Calculated properties

Formula, Space group, Case, Theory, Remark, Defect formation energy [eV]
BaAgInP2, C2/m, "neutral P vacancy (3-fold site), 30-atom cell, from the pure elements", SCAN+rVV10, doubtful: it includes the strain energy of another functional's geometry, 1.35